{"formula": "zinc-blende SnC", "sg": "F-43m", "xc": "SevenNet-l3i5 (machine-learned potential)", "volume [Å³/atom]": 16.5}
{"formula": "YScN2", "sg": "Cm, no. 8", "xc": "HSEsol", "remark": "doubtful: it includes the strain energy of another functional's geometry", "energy relative to the C2/m order [meV/atom]": -4.952}
{"formula": "A-type yttrium(III) oxide", "xc": "LDA", "calculated band gap [eV]": 4.07, "expt.": "Y2O3 (cubic, Ia-3): band gap 5.6 eV"}
{"formula": "BiSb3Se6", "case": "atomically thin sheet", "xc": "PBE", "calculated smallest direct gap [eV]": 0.956}
{"formula": "Hf2ZrSnS8", "sg": "P2/m", "xc": "MACE-MPA-0+D3(BJ) (machine-learned potential)", "formation energy [eV/atom]": -1.37}
{"formula": "NiPt2", "sg": "Fm-3m, no. 225", "xc": "PBE", "net magnetic moment [μB/atom]": 0.56}
{"formula": "ScPb2TaO6", "sg": "Pmm2, no. 25", "case": "under biaxial strain of -1% in the (001) plane", "xc": "PBEsol", "lattice constant a [Å]": 3.991, "lattice constant b [Å]": 5.711, "lattice constant c [Å]": 5.894, "density [g/cm³]": 9.101, "mean distance to the nearest neighbour [Å]": 2.077, "shortest distance from Pb to its first shell of neighbours [Å]": 2.298}
{"formula": "CaHfLi2Sn4", "sg": "P4/mmm, no. 123", "xc": "PET-OMAD-S (machine-learned potential)", "remark": "without LO-TO splitting", "highest zone-center phonon frequency [cm-1]": 331}